Simulation summary

* Mg2InBi (space group P4/mmm): r2SCAN meta-GGA lattice constant a 4.864 Å, c-axis length 4.212 Å
* AuSn (space group Pnma): DFT (PBEsol) lattice constant a 8.661 Å, cell length b 3.552 Å, c-axis length 5.550 Å, theoretical density 12.28 g/cm³, avg. NN distance r_NN 2.794 Å, separation of the closest pair of atoms 2.794 Å; vs experiment: AuSn (P63/mmc): density 11.833 g/cm³ (287.8 K, specific gravity of alloy at this composition)
* MgCN2 (space group I-42d), B-on-C substitution, 1 out of 8: HSE06 hybrid DFT lattice constant a 9.001 Å, c-axis length 5.562 Å, average distance from the dopant site to its 2 nearest neighbors 1.322 Å, lattice volume change on a per-atom basis 0.198 %
* CaLaSe2 (space group P4/mmm), K substituting for La, 25% K: r2SCAN meta-GGA lattice constant a 4.294 Å, c-axis length 6.085 Å, average distance from the dopant site to its 6 nearest neighbors 3.089 Å, lattice volume change on a per-atom basis 2.037 %
* TiNb2Mo4Ag (space group C2/m): r2SCAN meta-GGA lattice constant a 7.841 Å, cell length b 4.528 Å, c-axis length 7.827 Å, theoretical density 9.197 g/cm³, avg. NN distance r_NN 2.723 Å, average distance from Ag to its 8 nearest neighbors 2.793 Å
* MgCd5STe5 (space group P3m1), Se-on-S substitution, 1 out of 4: r2SCAN meta-GGA lattice constant a 4.546 Å, c-axis length 22.33 Å, average distance from the dopant site to its 4 nearest neighbors 2.724 Å, lattice volume change on a per-atom basis 0.487 %
* Au4In3Sb (space group Pmm2), Hg-on-Au substitution (next to 2 Au, 3 In and 4 Sb), x_Hg = 12.5%: r2SCAN meta-GGA lattice constant a 3.985 Å, cell length b 4.103 Å, c-axis length 10.81 Å, average distance from the dopant site to its 9 nearest neighbors 3.041 Å, lattice volume change on a per-atom basis 2.653 %
* Zr6AgIn (space group Pm-3), Ga-on-In substitution, 1 out of 4: r2SCAN meta-GGA lattice constant a 5.571 Å, average distance from the dopant site to its 12 nearest neighbors 3.079 Å, lattice volume change on a per-atom basis -0.968 %
* Nb3B4 (space group C2/m), Ti substituting for Nb (7-fold site), 1 in 15: r2SCAN meta-GGA lattice constant a 4.553 Å, cell length b 14.07 Å, c-axis length 3.137 Å, average distance from the dopant site to its 7 nearest neighbors 2.392 Å, lattice volume change on a per-atom basis -0.509 %
* CaCuAs (space group P31m), Co substituting for Cu, 1 in 9: r2SCAN meta-GGA lattice constant a 6.822 Å, c-axis length 4.193 Å, average distance from the dopant site to its 12 nearest neighbors 2.958 Å, lattice volume change on a per-atom basis -0.086 %
* Ti4MoAl3 (space group P4/mmm): r2SCAN meta-GGA lattice constant a 4.336 Å, c-axis length 6.783 Å
* ZrWTi3C5 (space group R3m), Nb-on-Zr substitution, 1 out of 4: r2SCAN meta-GGA lattice constant a 3.108 Å, c-axis length 38.16 Å, average distance from the dopant site to its 6 nearest neighbors 2.239 Å, lattice volume change on a per-atom basis -0.835 %
* Mo2ReS5Te (space group Cm): r2SCAN+D3(BJ) lattice constant a 17.01 Å, cell length b 3.207 Å, c-axis length 6.589 Å, theoretical density 6.386 g/cm³, avg. NN distance r_NN 2.411 Å, β (conventional cell) 105.5 °
* La2Au3GaAl4 (space group C222), Lu-on-La substitution, 1 out of 6: r2SCAN meta-GGA lattice constant a 6.183 Å, cell length b 6.216 Å, c-axis length 10.59 Å, average distance from the dopant site to its 16 nearest neighbors 3.362 Å, lattice volume change on a per-atom basis -1.467 %
* CaGa4O7 (space group C2/c), Ti-on-Ga substitution (site 2 of 2), 1 out of 8: r2SCAN meta-GGA lattice constant a 13.18 Å, cell length b 9.138 Å, c-axis length 5.671 Å, average distance from the dopant site to its 4 nearest neighbors 1.906 Å, lattice volume change on a per-atom basis 1.538 %
* La3YO6 (space group R-3), Ti-on-Y substitution (site 1 of 2), 1 out of 4: r2SCAN meta-GGA lattice constant a 10.17 Å, c-axis length 11.45 Å, average distance from the dopant site to its 6 nearest neighbors 2.091 Å, lattice volume change on a per-atom basis -2.341 %